Simulation summary

DFT (r2SCAN) predicts that interstitial B at the RuAl(110)/O-terminated α-quartz SiO$_{2}$(0001) interface (energetically preferred site, 1.26 nm² of interface per solute atom, 10:6 surface cells matched at 0°, mismatch strain of 1.1% and -1% taken up by SiO$_{2}$) (remark: an idealized interface, with no sites tried inside the SiO2; the partner has distorted; a lower, rearranged form isn't counted; may not be fully relaxed; the host has moments that may be an artifact; the interface was relaxed in a higher electronic state) has a shortest B-Ru distance from the solute of 1.91 Å, a shortest B-Al distance from the solute of 2.54 Å, a Bader charge of the B solute of -0.28 e and a Voronoi volume of the B solute of 15.2 Å³.